DFT results

* tetragonal Ce3Ni2B2N3 (I4/mmm), -1% biaxial strain in the (001) plane: SOGGA11 electronic density of states near the Fermi level (within about 0.2 eV) 1.016 states/eV per atom
* monoclinic BaIn2O4 (P2_1/m), -0.8% biaxial strain in the (100) plane: DFT-PBEsol directionally averaged hole effective mass (harmonic mean) 1.329 m₀, total energy per atom referenced to zero strain 1.475 meV/atom, average in-plane stress (tensile positive) -1.662 GPa
* rutile VO2 (P42/mnm), -1.5% uniaxial strain along [110]: DFT-HSE06 net magnetic moment μ 0.33 μB/atom
* trigonal TaSn3SSe7 (P3m1): rVV10 electronic density of states near the Fermi level (within about 0.4 eV) 0.262 states/eV per atom, shear modulus (VRH average) 19.40 GPa, Hill Young's modulus EH 49.42 GPa, elastic constant C11 102.2 GPa, elastic constant C12 31.13 GPa, elastic constant C13 16.53 GPa
* tetragonal Rb2CdPbTe4 (P4_2/mcm): MS-B86bl (remark: doubtful: it includes the strain energy of another functional's geometry) energy relative to the I-42m ordering 51.71 meV/atom
* tetragonal CoNi3Cu4 (I4/mmm), at 15 GPa: DFT-r2SCAN net magnetic moment μ 0.35 μB/atom
* hexagonal LaCuIn (P6_3/mmc): DFT-PBEsol (remark: doubtful: it relaxed to a cell whose proportions differ from the given one's by over 8%) electronic density of states near the Fermi level (within about 0.2 eV) 0.870 states/eV per atom
* tetragonal Y4O4IBr3 (I4mm), on the lattice of Np4O4IBr3: rev-vdW-DF2 average nearest-neighbor distance ⟨dNN⟩ 2.579 Å, ⟨d⟩ from the Y site to its 4 NNs 2.247 Å
* KLiNb2S6 (R3): DFT-HSE06 calculated electronic band gap 2.02 eV
* monoclinic Mg6Te5Se (C2/m), -3.6% uniaxial strain along [010]: DFT-r2SCAN directionally averaged hole effective mass (harmonic mean) 0.349 m₀, total energy per atom referenced to zero strain 9.708 meV/atom, uniaxial stress (tension positive) -3.509 GPa
* tetragonal Sr4PBiS (I4mm), at 3 GPa: DFT-HSE06 cell volume per atom 32.8 Å3/atom
* Ba2CuBr6 (I4/mmm): rVV10 electronic density of states near the Fermi level (within about 0.2 eV) 0.349 states/eV per atom
* orthorhombic Sc3Mn2IrSnGe2 (Amm2), +3% uniaxial strain along [010]: MACE-MPA-0 (machine-learned potential) cell volume per atom 17.9 Å3/atom
* Sn5GeC4 (Cm): DFT-PBEsol electronic density of states near the Fermi level (within about 0.2 eV) 0.212 states/eV per atom
* tetragonal Hf2MoPt (P4/mmm): DFT-PBEsol enthalpy of formation -0.63 eV atom⁻¹
* hexagonal tungsten ditelluride (P-6m2), -1% biaxial strain in the (0001) plane: DFT-r2SCAN calculated minimum direct band gap 1.205 eV
* tetragonal MnNiZn2 (I4/mmm), at 3 GPa: SevenNet-l3i5 (machine-learned potential) elastic constant C44 73.61 GPa, ν_VRH 0.374, longitudinal wave speed cL in a polycrystal 5.141 km s⁻¹, S-wave velocity of the polycrystalline material 2.308 km s⁻¹, elastic Debye temperature θD 331.8 K
* trigonal Ca3In3Sn2VO14 (P321): DFT-HSE06 (remark: doubtful) imaginary refractive index (589 nm) 0.000
* tetragonal Zr2Ta3NbN2 (P4mm), -1.6% biaxial strain in the (001) plane: DFT-r2SCAN lattice constant a 3.268 Å, c 11.32 Å, mass density 11.62 g cm⁻³, average nearest-neighbor distance ⟨dNN⟩ 2.316 Å, shortest Nb nearest-neighbour distance 2.800 Å, maximum distance from Nb to its first-shell neighbors 2.838 Å
* monoclinic C26H12Cl4GaTe14 (P2_1/m): r2SCAN+D3(BJ) mass density 3.541 g cm⁻³, average nearest-neighbor distance ⟨dNN⟩ 1.499 Å, lattice constant a 7.700 Å, lattice parameter b 35.83 Å, c 8.517 Å, β (conventional cell) 112.1 °
* tetragonal Pd3Co3Ni (I4mm): EAM (force field) softest optical mode frequency at q = 0 (negative if unstable) 72.34 cm⁻¹
* monoclinic TaW3Si8 (C2/m): DFT-r2SCAN cell volume per atom 13.7 Å3/atom
* Co4Cu5 (I4/mmm): SOGGA net magnetic moment μ 0.68 μB/atom
* Mo4CrW5Co2 (C2/m): PET-OMat-S (machine-learned potential) (remark: without LO-TO splitting) top zone-centre optical mode 348 cm⁻¹